Simulation summary

| Formula | System | Functional | Remark | Lower limit of log10 of the uptake rate on W(110) over that on SiOCH (150 °C) | Upper limit of log10 of the uptake rate on W(110) over that on SiOCH (150 °C) |
|---|---|---|---|---|---|
| W(110) (bare) versus SiOCH, represented by methylated amorphous SiO2 with 2.8 Si–CH3 and 1.4 OH per nm² | initial uptake of bis(ethylcyclopentadienyl)ruthenium after the inhibitor aniline (100 Pa; a full layer wherever it stays), partial pressure of the precursor: 10 Pa | transition-state theory on rev-vdW-DF2//r²SCAN+rVV10 (no better than guessing on published processes) | this method missed its lab check on sticking probabilities; first steps on ideal surfaces, not a film's selectivity; one patch of a glass that a learned potential made; the limits are for a further step that takes 1 s or no time; the slab may have a lower form; this approach missed its lab check on selectivity; uptake on SiOCH is rough; uptake on W(110) may be too high | 19.0 | 21.9 |